DFT results

AlN(0001) with 3/4 ML of F (1 ML = one per top-layer Al atom), Si atom (bonded to 3 C and N) of intact adsorbed SiMe3(NMe2), at a coverage of 1.00/nm² by r²SCAN ΔSCF on r²SCAN+rVV10 geometries (remark: not checked against measurements; the slab has an unscreened polarization field; a bond of the surface opens) -> Si 2p3/2 XPS chemical shift vs. Si bonded to N and 3 C in gas-phase DMATMS 0.98 eV, Si 2p3/2 initial-state CLS relative to the Si bonded to N and 3 C in the free SiMe3(NMe2) molecule 2.10 eV, screening contribution to the Si 2p3/2 CLS with respect to Si bonded to N and 3 C in SiMe3(NMe2)(g) -1.12 eV
bare, unpassivated (10-10) GaN, Si atom (in SiH3; bonded to 3 H, and to N of the surface) of reacted SiH4 (split into SiH3 (on N) and H (on Ga)), at a coverage of 1.01/nm² by PBEsol ΔSCF on r²SCAN+rVV10 geometries (remark: not checked against measurements; other products may be lower) -> EB(Si 2p3/2) − EB(Si 2p3/2 of Si bonded to 4 H in gas-phase SiH4) -0.99 eV
HfO2(-111) (monoclinic, hydroxylated, 2.3 terminal OH nm⁻² + 2.3 bridging OH nm⁻²), Si atom (in C5H12CuSi; bonded to 4 C) of the adsorbed product of the step O-H* + Cu(hfac)(vtms) → O-Cu(vtms)* + Hhfac (vtms = vinyltrimethylsilane), at a coverage of 0.76/nm² by PBEsol ΔSCF on r²SCAN+rVV10 geometries (remark: not checked against measurements; the product may have lower forms) -> core-level Si 2p3/2 binding-energy shift (relative to Si bonded to 4 C in gaseous Cu(hfac)(vtms)) -0.64 eV
adsorbate-free Ta (110) facet, Si atom (in ClSi; bonded to Cl, and to 4 Ta of the surface) of reacted SiHCl3 (split into ClSi (on Ta), H (on Ta) and 2 × Cl (on Ta)), at a coverage of 0.81/nm² by PBEsol ΔSCF on r²SCAN+rVV10 geometries (remark: not checked against measurements; other products may be lower) -> ΔBE(Si 2p3/2) vs. Si bonded to H and 3 Cl in SiHCl3(g) (adsorbate-free surface work function added) -5.38 eV